With GGA-PBEsol, we obtain for HgZnBiCl in P3m1 a computed band gap of 0.0 eV. Calculations on 2H-WSSe with PBE+D3(BJ) yield a lattice constant a of 3.214 Å, a lattice constant c of 12.43 Å, a density of 8.808 g/cm³ and a mean distance to the nearest neighbour of 2.452 Å.